{"compound": "Ag₃AlO₆Sc₂", "space_group": "#12", "method": "r2SCAN+rVV10", "remark": "doubtful: it includes the strain energy of another functional's geometry", "energy of mixing from AgAlO2 and AgScO2 in the R-3m structure [meV/atom]": 27.22}